Calculated properties

## LaRu3IrSb12 [R-3], temperature: 300
Boltzmann equation in r²SCAN results
mean lattice thermal conductivity in r2SCAN at 300 K: 2.04 W/(m K)
lattice thermal conductivity in its worst direction at 300 K by the Boltzmann equation in r2SCAN: 1.89 W/(m K)
ratio of the best direction's lattice thermal conductivity to the worst's at 300 K by the Boltzmann equation in r2SCAN: 1.23
mean width of the phonons, as a share of their frequency, at 300 K by the Boltzmann equation in r2SCAN: 1.30 %
share of the lattice thermal conductivity that is tunnelling between modes at 300 K by the Boltzmann equation in r2SCAN: 9.00 %

## AlScTeO$_{6}$ [No. 149], temperature: 300
Boltzmann equation in r²SCAN results
mean lattice thermal conductivity in r2SCAN at 300 K: 14.5 W/(m K)
lattice thermal conductivity in its worst direction at 300 K by the Boltzmann equation in r2SCAN: 11.58 W/(m K)
ratio of the best direction's lattice thermal conductivity to the worst's at 300 K by the Boltzmann equation in r2SCAN: 1.38
mean width of the phonons, as a share of their frequency, at 300 K by the Boltzmann equation in r2SCAN: 0.85 %
share of the lattice thermal conductivity that is tunnelling between modes at 300 K by the Boltzmann equation in r2SCAN: 1.30 %

## BeMgS$_{2}$ [No. 122], temperature: 300
Boltzmann equation in r²SCAN results
mean lattice thermal conductivity in r2SCAN at 300 K: 24.2 W/(m K)
lattice thermal conductivity in its worst direction at 300 K by the Boltzmann equation in r2SCAN: 21.45 W/(m K)
ratio of the best direction's lattice thermal conductivity to the worst's at 300 K by the Boltzmann equation in r2SCAN: 1.19
mean width of the phonons, as a share of their frequency, at 300 K by the Boltzmann equation in r2SCAN: 0.59 %
share of the lattice thermal conductivity that is tunnelling between modes at 300 K by the Boltzmann equation in r2SCAN: 1.01 %

## Ru$_{4}$MoNb$_{3}$Li$_{3}$Ge$_{4}$ [No. 160], temperature: 300
Boltzmann equation in r²SCAN results
mean lattice thermal conductivity in r2SCAN at 300 K: 18.7 W/(m K)
lattice thermal conductivity in its worst direction at 300 K by the Boltzmann equation in r2SCAN: 15.25 W/(m K)
ratio of the best direction's lattice thermal conductivity to the worst's at 300 K by the Boltzmann equation in r2SCAN: 1.34
mean width of the phonons, as a share of their frequency, at 300 K by the Boltzmann equation in r2SCAN: 0.34 %
share of the lattice thermal conductivity that is tunnelling between modes at 300 K by the Boltzmann equation in r2SCAN: 1.24 %

## MnGeP2 [I-42d], temperature: 300
Boltzmann equation in r²SCAN results
remark: without scattering by spins
mean lattice thermal conductivity in r2SCAN at 300 K: 15.5 W/(m K)
lattice thermal conductivity in its worst direction at 300 K by the Boltzmann equation in r2SCAN: 14.61 W/(m K)
ratio of the best direction's lattice thermal conductivity to the worst's at 300 K by the Boltzmann equation in r2SCAN: 1.19

## Cu2SiS3 [Imm2], temperature: 300
Boltzmann equation in r²SCAN results
mean lattice thermal conductivity in r2SCAN at 300 K: 6.4 W/(m K)
lattice thermal conductivity in its worst direction at 300 K by the Boltzmann equation in r2SCAN: 5.83 W/(m K)
ratio of the best direction's lattice thermal conductivity to the worst's at 300 K by the Boltzmann equation in r2SCAN: 1.23
mean width of the phonons, as a share of their frequency, at 300 K by the Boltzmann equation in r2SCAN: 3.43 %
share of the lattice thermal conductivity that is tunnelling between modes at 300 K by the Boltzmann equation in r2SCAN: 2.31 %
observed: Cu2SiS3 (phase not stated): thermal conductivity = 2.3 W/(m K) (300 K, with excess Si)

## Hf₂YYbSi₈C₃N₁₁ [P1], temperature: 300
Boltzmann equation in r²SCAN results
mean lattice thermal conductivity in r2SCAN at 300 K: 2.39 W/(m K)
lattice thermal conductivity in its worst direction at 300 K by the Boltzmann equation in r2SCAN: 2.09 W/(m K)
ratio of the best direction's lattice thermal conductivity to the worst's at 300 K by the Boltzmann equation in r2SCAN: 1.24
mean width of the phonons, as a share of their frequency, in r2SCAN at 300 K: 2.2 %
share of the lattice thermal conductivity that is tunnelling between modes at 300 K by the Boltzmann equation in r2SCAN: 18.77 %

## Ta$_{2}$Zr$_{3}$Hf$_{2}$ZnO$_{16}$ [No. 1], temperature: 300
Boltzmann equation in r²SCAN results
mean lattice thermal conductivity in r2SCAN at 300 K: 3.57 W/(m K)
lattice thermal conductivity in its worst direction at 300 K by the Boltzmann equation in r2SCAN: 2.85 W/(m K)
ratio of the best direction's lattice thermal conductivity to the worst's at 300 K by the Boltzmann equation in r2SCAN: 1.49
mean width of the phonons, as a share of their frequency, in r2SCAN at 300 K: 2.5 %
share of the lattice thermal conductivity that is tunnelling between modes at 300 K by the Boltzmann equation in r2SCAN: 20.32 %

## Al$_{6}$Mg$_{5}$O$_{14}$ [No. 12], temperature: 300
Boltzmann equation in r²SCAN results
mean lattice thermal conductivity in r2SCAN at 300 K: 17.6 W/(m K)
lattice thermal conductivity in its worst direction at 300 K by the Boltzmann equation in r2SCAN: 11.48 W/(m K)
ratio of the best direction's lattice thermal conductivity to the worst's at 300 K by the Boltzmann equation in r2SCAN: 2.31
mean width of the phonons, as a share of their frequency, at 300 K by the Boltzmann equation in r2SCAN: 1.01 %
share of the lattice thermal conductivity that is tunnelling between modes at 300 K by the Boltzmann equation in r2SCAN: 5.46 %

## lithium trisilicate (Li$_{2}$Si$_{3}$O$_{7}$) [No. 36], temperature: 300
Boltzmann equation in r²SCAN results
mean lattice thermal conductivity in r2SCAN at 300 K: 3.6 W/(m K)
lattice thermal conductivity in its worst direction at 300 K by the Boltzmann equation in r2SCAN: 3.14 W/(m K)
ratio of the best direction's lattice thermal conductivity to the worst's at 300 K by the Boltzmann equation in r2SCAN: 1.44
mean width of the phonons, as a share of their frequency, at 300 K by the Boltzmann equation in r2SCAN: 3.30 %
share of the lattice thermal conductivity that is tunnelling between modes at 300 K by the Boltzmann equation in r2SCAN: 18.00 %

## AlGa$_{2}$Fe$_{2}$N$_{5}$ [No. 119], temperature: 300
Boltzmann equation in r²SCAN results
remark: without scattering by spins
mean lattice thermal conductivity in r2SCAN at 300 K: 88.0 W/(m K)
lattice thermal conductivity in its worst direction at 300 K by the Boltzmann equation in r2SCAN: 68.14 W/(m K)
ratio of the best direction's lattice thermal conductivity to the worst's at 300 K by the Boltzmann equation in r2SCAN: 1.44

## spinel MgGa2O4 [Fd-3m], temperature: 300
Boltzmann equation in r²SCAN results
mean lattice thermal conductivity in r2SCAN at 300 K: 22.5 W/(m K)
lattice thermal conductivity in its worst direction at 300 K by the Boltzmann equation in r2SCAN: 22.45 W/(m K)
ratio of the best direction's lattice thermal conductivity to the worst's at 300 K by the Boltzmann equation in r2SCAN: 1.00
mean width of the phonons, as a share of their frequency, at 300 K by the Boltzmann equation in r2SCAN: 1.43 %
share of the lattice thermal conductivity that is tunnelling between modes at 300 K by the Boltzmann equation in r2SCAN: 3.59 %
observed: thermal conductivity = 16.26 W/(m K) (spinel, single crystal, 298 K)

## Cu2BeSiSe4 [I-4], temperature: 300
Boltzmann equation in r²SCAN results
mean lattice thermal conductivity in r2SCAN at 300 K: 6.6 W/(m K)
lattice thermal conductivity in its worst direction at 300 K by the Boltzmann equation in r2SCAN: 6.49 W/(m K)
ratio of the best direction's lattice thermal conductivity to the worst's at 300 K by the Boltzmann equation in r2SCAN: 1.06
mean width of the phonons, as a share of their frequency, at 300 K by the Boltzmann equation in r2SCAN: 1.65 %
share of the lattice thermal conductivity that is tunnelling between modes at 300 K by the Boltzmann equation in r2SCAN: 1.60 %

## CsBaSb [P63/mmc], temperature: 300
Boltzmann equation in r²SCAN results
mean lattice thermal conductivity in r2SCAN at 300 K: 0.73 W/(m K)
lattice thermal conductivity in its worst direction at 300 K by the Boltzmann equation in r2SCAN: 0.73 W/(m K)
ratio of the best direction's lattice thermal conductivity to the worst's at 300 K by the Boltzmann equation in r2SCAN: 1.02
mean width of the phonons, as a share of their frequency, at 300 K by the Boltzmann equation in r2SCAN: 5.90 %
share of the lattice thermal conductivity that is tunnelling between modes at 300 K by the Boltzmann equation in r2SCAN: 12.00 %

## TiGe$_{7}$O$_{16}$ [No. 65], temperature: 300
Boltzmann equation in r²SCAN results
mean lattice thermal conductivity in r2SCAN at 300 K: 26.6 W/(m K)
lattice thermal conductivity in its worst direction at 300 K by the Boltzmann equation in r2SCAN: 24.70 W/(m K)
ratio of the best direction's lattice thermal conductivity to the worst's at 300 K by the Boltzmann equation in r2SCAN: 1.22
mean width of the phonons, as a share of their frequency, at 300 K by the Boltzmann equation in r2SCAN: 1.15 %

## Rb4Zn7Pb6Sb10 [R3c], temperature: 300
Boltzmann equation in r²SCAN results
mean lattice thermal conductivity in r2SCAN at 300 K: 0.55 W/(m K)
lattice thermal conductivity in its worst direction at 300 K by the Boltzmann equation in r2SCAN: 0.55 W/(m K)
ratio of the best direction's lattice thermal conductivity to the worst's at 300 K by the Boltzmann equation in r2SCAN: 1.04
mean width of the phonons, as a share of their frequency, at 300 K by the Boltzmann equation in r2SCAN: 2.50 %
share of the lattice thermal conductivity that is tunnelling between modes at 300 K by the Boltzmann equation in r2SCAN: 22.00 %

## ScYH$_{2}$O$_{2}$ [No. 115], temperature: 300
Boltzmann equation in r²SCAN results
mean lattice thermal conductivity in r2SCAN at 300 K: 11.1 W/(m K)
lattice thermal conductivity in its worst direction at 300 K by the Boltzmann equation in r2SCAN: 9.60 W/(m K)
ratio of the best direction's lattice thermal conductivity to the worst's at 300 K by the Boltzmann equation in r2SCAN: 1.23
mean width of the phonons, as a share of their frequency, at 300 K by the Boltzmann equation in r2SCAN: 2.60 %
share of the lattice thermal conductivity that is tunnelling between modes at 300 K by the Boltzmann equation in r2SCAN: 2.32 %

## Hf$_{4}$AgLaBa$_{2}$O$_{12}$ [No. 6], temperature: 300
Boltzmann equation in r²SCAN results
mean lattice thermal conductivity in r2SCAN at 300 K: 1.83 W/(m K)
lattice thermal conductivity in its worst direction at 300 K by the Boltzmann equation in r2SCAN: 1.63 W/(m K)
ratio of the best direction's lattice thermal conductivity to the worst's at 300 K by the Boltzmann equation in r2SCAN: 1.23
mean width of the phonons, as a share of their frequency, in r2SCAN at 300 K: 4.8 %
share of the lattice thermal conductivity that is tunnelling between modes at 300 K by the Boltzmann equation in r2SCAN: 33.37 %

## Ru$_{4}$ThSb$_{12}$ [No. 204], temperature: 300
Boltzmann equation in r²SCAN results
mean lattice thermal conductivity in r2SCAN at 300 K: 1.07 W/(m K)
lattice thermal conductivity in its worst direction at 300 K by the Boltzmann equation in r2SCAN: 1.07 W/(m K)
ratio of the best direction's lattice thermal conductivity to the worst's at 300 K by the Boltzmann equation in r2SCAN: 1.00
mean width of the phonons, as a share of their frequency, at 300 K by the Boltzmann equation in r2SCAN: 2.20 %
share of the lattice thermal conductivity that is tunnelling between modes at 300 K by the Boltzmann equation in r2SCAN: 18.00 %

## GaGe$_{2}$Si$_{4}$As [No. 25], temperature: 300
Boltzmann equation in r²SCAN results
mean lattice thermal conductivity in r2SCAN at 300 K: 50.0 W/(m K)
lattice thermal conductivity in its worst direction at 300 K by the Boltzmann equation in r2SCAN: 39.70 W/(m K)
ratio of the best direction's lattice thermal conductivity to the worst's at 300 K by the Boltzmann equation in r2SCAN: 1.48
mean width of the phonons, as a share of their frequency, at 300 K by the Boltzmann equation in r2SCAN: 0.40 %
share of the lattice thermal conductivity that is tunnelling between modes at 300 K by the Boltzmann equation in r2SCAN: 0.16 %

## CuLuO$_{2}$ [No. 166], temperature: 300
Boltzmann equation in r²SCAN results
mean lattice thermal conductivity in r2SCAN at 300 K: 20.5 W/(m K)
lattice thermal conductivity in its worst direction at 300 K by the Boltzmann equation in r2SCAN: 19.37 W/(m K)
ratio of the best direction's lattice thermal conductivity to the worst's at 300 K by the Boltzmann equation in r2SCAN: 1.17
mean width of the phonons, as a share of their frequency, at 300 K by the Boltzmann equation in r2SCAN: 1.50 %
share of the lattice thermal conductivity that is tunnelling between modes at 300 K by the Boltzmann equation in r2SCAN: 0.46 %

## MgZn3S4 [P-43m], temperature: 300
Boltzmann equation in r²SCAN results
mean lattice thermal conductivity in r2SCAN at 300 K: 18.7 W/(m K)
lattice thermal conductivity in its worst direction at 300 K by the Boltzmann equation in r2SCAN: 18.67 W/(m K)
ratio of the best direction's lattice thermal conductivity to the worst's at 300 K by the Boltzmann equation in r2SCAN: 1.00
mean width of the phonons, as a share of their frequency, at 300 K by the Boltzmann equation in r2SCAN: 1.33 %
share of the lattice thermal conductivity that is tunnelling between modes at 300 K by the Boltzmann equation in r2SCAN: 1.20 %

## AlF3 [Fd-3m], temperature: 300
Boltzmann equation in r²SCAN results
mean lattice thermal conductivity in r2SCAN at 300 K: 14.0 W/(m K)
lattice thermal conductivity in its worst direction at 300 K by the Boltzmann equation in r2SCAN: 13.98 W/(m K)
ratio of the best direction's lattice thermal conductivity to the worst's at 300 K by the Boltzmann equation in r2SCAN: 1.00
mean width of the phonons, as a share of their frequency, at 300 K by the Boltzmann equation in r2SCAN: 1.00 %
share of the lattice thermal conductivity that is tunnelling between modes at 300 K by the Boltzmann equation in r2SCAN: 5.42 %
observed: AlF3 (phase not stated): thermal conductivity = 0.31 W/(m K) (cross-plane, 0.194-0.544 um film on sapphire)

## TlNi$_{2}$Fe$_{6}$LaSb$_{24}$ [No. 148], temperature: 300
Boltzmann equation in r²SCAN results
mean lattice thermal conductivity in r2SCAN at 300 K: 2.34 W/(m K)
lattice thermal conductivity in its worst direction at 300 K by the Boltzmann equation in r2SCAN: 2.23 W/(m K)
ratio of the best direction's lattice thermal conductivity to the worst's at 300 K by the Boltzmann equation in r2SCAN: 1.14
mean width of the phonons, as a share of their frequency, at 300 K by the Boltzmann equation in r2SCAN: 0.80 %
share of the lattice thermal conductivity that is tunnelling between modes at 300 K by the Boltzmann equation in r2SCAN: 10.00 %

## LaTaO4 [Pna21], temperature: 300
Boltzmann equation in r²SCAN results
mean lattice thermal conductivity in r2SCAN at 300 K: 2.21 W/(m K)
lattice thermal conductivity in its worst direction at 300 K by the Boltzmann equation in r2SCAN: 1.45 W/(m K)
ratio of the best direction's lattice thermal conductivity to the worst's at 300 K by the Boltzmann equation in r2SCAN: 2.04
mean width of the phonons, as a share of their frequency, in r2SCAN at 300 K: 3.1 %
share of the lattice thermal conductivity that is tunnelling between modes at 300 K by the Boltzmann equation in r2SCAN: 33.00 %

## SnNiTh [No. 216], temperature: 300
Boltzmann equation in r²SCAN results
mean lattice thermal conductivity in r2SCAN at 300 K: 6.58 W/(m K)
lattice thermal conductivity in its worst direction at 300 K by the Boltzmann equation in r2SCAN: 6.58 W/(m K)
ratio of the best direction's lattice thermal conductivity to the worst's at 300 K by the Boltzmann equation in r2SCAN: 1.00
mean width of the phonons, as a share of their frequency, at 300 K by the Boltzmann equation in r2SCAN: 1.20 %
share of the lattice thermal conductivity that is tunnelling between modes at 300 K by the Boltzmann equation in r2SCAN: 2.00 %

## wurtzite BeO [P63mc], temperature: 300
Boltzmann equation in r²SCAN results
mean lattice thermal conductivity in r2SCAN at 300 K: 379.7 W/(m K)
lattice thermal conductivity in its worst direction at 300 K by the Boltzmann equation in r2SCAN: 373.05 W/(m K)
ratio of the best direction's lattice thermal conductivity to the worst's at 300 K by the Boltzmann equation in r2SCAN: 1.03
mean width of the phonons, as a share of their frequency, at 300 K by the Boltzmann equation in r2SCAN: 0.18 %
share of the lattice thermal conductivity that is tunnelling between modes at 300 K by the Boltzmann equation in r2SCAN: 0.03 %
observed: thermal conductivity = 250 W/(m K) (wurtzite, ceramic)

## TiGeO$_{4}$ [No. 65], temperature: 300
Boltzmann equation in r²SCAN results
mean lattice thermal conductivity in r2SCAN at 300 K: 19.5 W/(m K)
lattice thermal conductivity in its worst direction at 300 K by the Boltzmann equation in r2SCAN: 13.74 W/(m K)
ratio of the best direction's lattice thermal conductivity to the worst's at 300 K by the Boltzmann equation in r2SCAN: 2.07
mean width of the phonons, as a share of their frequency, at 300 K by the Boltzmann equation in r2SCAN: 2.33 %
share of the lattice thermal conductivity that is tunnelling between modes at 300 K by the Boltzmann equation in r2SCAN: 2.43 %

## Ga2Cr3O12 [R-3], temperature: 300
Boltzmann equation in r²SCAN results
mean lattice thermal conductivity in r2SCAN at 300 K: 1.12 W/(m K)
lattice thermal conductivity in its worst direction at 300 K by the Boltzmann equation in r2SCAN: 1.06 W/(m K)
ratio of the best direction's lattice thermal conductivity to the worst's at 300 K by the Boltzmann equation in r2SCAN: 1.08
mean width of the phonons, as a share of their frequency, at 300 K by the Boltzmann equation in r2SCAN: 7.28 %
share of the lattice thermal conductivity that is tunnelling between modes at 300 K by the Boltzmann equation in r2SCAN: 62.23 %

## 3R-copper(I) gallium oxide, temperature: 300
Boltzmann equation in r²SCAN results
mean lattice thermal conductivity in r2SCAN at 300 K: 29.6 W/(m K)
lattice thermal conductivity in its worst direction at 300 K by the Boltzmann equation in r2SCAN: 23.39 W/(m K)
ratio of the best direction's lattice thermal conductivity to the worst's at 300 K by the Boltzmann equation in r2SCAN: 1.79
mean width of the phonons, as a share of their frequency, at 300 K by the Boltzmann equation in r2SCAN: 1.72 %
share of the lattice thermal conductivity that is tunnelling between modes at 300 K by the Boltzmann equation in r2SCAN: 0.48 %

## BeSrK$_{2}$I$_{4}$Br$_{2}$ [No. 36], temperature: 300
Boltzmann equation in r²SCAN results
mean lattice thermal conductivity in r2SCAN at 300 K: 0.29 W/(m K)
lattice thermal conductivity in its worst direction at 300 K by the Boltzmann equation in r2SCAN: 0.25 W/(m K)
ratio of the best direction's lattice thermal conductivity to the worst's at 300 K by the Boltzmann equation in r2SCAN: 1.39
mean width of the phonons, as a share of their frequency, at 300 K by the Boltzmann equation in r2SCAN: 6.51 %
share of the lattice thermal conductivity that is tunnelling between modes at 300 K by the Boltzmann equation in r2SCAN: 38.24 %

## ZrTiRu2Rh2Al2 [P-4m2], temperature: 300
Boltzmann equation in r²SCAN results
remark: without scattering by electrons
mean lattice thermal conductivity in r2SCAN at 300 K: 20.3 W/(m K)
lattice thermal conductivity in its worst direction at 300 K by the Boltzmann equation in r2SCAN: 20.19 W/(m K)
ratio of the best direction's lattice thermal conductivity to the worst's at 300 K by the Boltzmann equation in r2SCAN: 1.02